First-principles data

PBEsol gives the (110) surface plane of RhMnZr₂ (space group #123) (9.0 Å thick film) (remark: doubtful) a density of states within about 0.2 eV of the Fermi level of 0.821 states/eV per atom.